Computed values

CuAl8 (space group I4/mmm); HSE12s; elastic stiffness constant C33: 150.9 GPa; elastic stiffness constant C44: 46.62 GPa; isotropic Poisson ratio (VRH): 0.276; longitudinal wave speed cL in a polycrystal: 6.765 km s⁻¹; transverse elastic wave velocity in the polycrystal: 3.760 km s⁻¹; θD from elastic constants: 497.4 K
Ag5Cu (space group P4/mmm, #123); r2SCAN; elastic stiffness constant C33: 120.6 GPa; elastic stiffness constant C44: 42.06 GPa; isotropic Poisson ratio (VRH): 0.391; longitudinal wave speed cL in a polycrystal: 3.762 km s⁻¹; transverse elastic wave velocity in the polycrystal: 1.594 km s⁻¹; θD from elastic constants: 211.4 K
ZnCdSe2 (space group R3m, #160); PBEsol; elastic stiffness constant C33: 102.9 GPa; elastic stiffness constant C44: 16.14 GPa; isotropic Poisson ratio (VRH): 0.346; longitudinal wave speed cL in a polycrystal: 3.880 km s⁻¹; transverse elastic wave velocity in the polycrystal: 1.882 km s⁻¹; θD from elastic constants: 214.7 K
YLuIn2Al4 (space group P4/mmm, #123); HSE06; elastic stiffness constant C33: 143.6 GPa; elastic stiffness constant C44: 53.27 GPa; isotropic Poisson ratio (VRH): 0.202; longitudinal wave speed cL in a polycrystal: 4.841 km s⁻¹; transverse elastic wave velocity in the polycrystal: 2.959 km s⁻¹; θD from elastic constants: 355.4 K
BaTa4O6 (space group P4/mmm); PBEsol; elastic stiffness constant C33: 342.3 GPa; elastic stiffness constant C44: 106.3 GPa; isotropic Poisson ratio (VRH): 0.251; longitudinal wave speed cL in a polycrystal: 5.947 km s⁻¹; transverse elastic wave velocity in the polycrystal: 3.431 km s⁻¹; θD from elastic constants: 484.1 K
Mg2La2Sb2N (space group I4/mmm, #139); HSE06; elastic stiffness constant C33: 138.3 GPa; elastic stiffness constant C44: 29.01 GPa; isotropic Poisson ratio (VRH): 0.232; longitudinal wave speed cL in a polycrystal: 4.556 km s⁻¹; transverse elastic wave velocity in the polycrystal: 2.691 km s⁻¹; θD from elastic constants: 308.0 K
AuRhO2 (space group R-3m, #166); PBEsol; elastic stiffness constant C33: 380.0 GPa; elastic stiffness constant C44: 32.17 GPa; isotropic Poisson ratio (VRH): 0.382; longitudinal wave speed cL in a polycrystal: 4.852 km s⁻¹; transverse elastic wave velocity in the polycrystal: 2.122 km s⁻¹; θD from elastic constants: 307.8 K
HfMo3N2 (space group P4mm, #99); HSE06; elastic stiffness constant C33: 527.9 GPa; elastic stiffness constant C44: 127.4 GPa; isotropic Poisson ratio (VRH): 0.274; longitudinal wave speed cL in a polycrystal: 6.819 km s⁻¹; transverse elastic wave velocity in the polycrystal: 3.805 km s⁻¹; θD from elastic constants: 545.7 K
ZrNbN (space group P4/nmm, #129); r2SCAN; elastic stiffness constant C33: 394.3 GPa; elastic stiffness constant C44: 103.5 GPa; isotropic Poisson ratio (VRH): 0.281; longitudinal wave speed cL in a polycrystal: 6.799 km s⁻¹; transverse elastic wave velocity in the polycrystal: 3.753 km s⁻¹; θD from elastic constants: 511.1 K
KTlBr2 (space group R-3m, #166); HSE06; elastic stiffness constant C33: 22.47 GPa; elastic stiffness constant C44: 10.92 GPa; isotropic Poisson ratio (VRH): 0.306; longitudinal wave speed cL in a polycrystal: 2.410 km s⁻¹; transverse elastic wave velocity in the polycrystal: 1.274 km s⁻¹; θD from elastic constants: 126.2 K
TiNi6Pb (space group P4/mmm, #123); PBEsol; elastic stiffness constant C33: 261.5 GPa; elastic stiffness constant C44: 101.9 GPa; isotropic Poisson ratio (VRH): 0.304; longitudinal wave speed cL in a polycrystal: 5.413 km s⁻¹; transverse elastic wave velocity in the polycrystal: 2.873 km s⁻¹; θD from elastic constants: 415.1 K
Ta4RhNi (space group I422, #97); r2SCAN; elastic stiffness constant C33: 413.6 GPa; elastic stiffness constant C44: 86.05 GPa; isotropic Poisson ratio (VRH): 0.349; longitudinal wave speed cL in a polycrystal: 4.744 km s⁻¹; transverse elastic wave velocity in the polycrystal: 2.282 km s⁻¹; θD from elastic constants: 301.7 K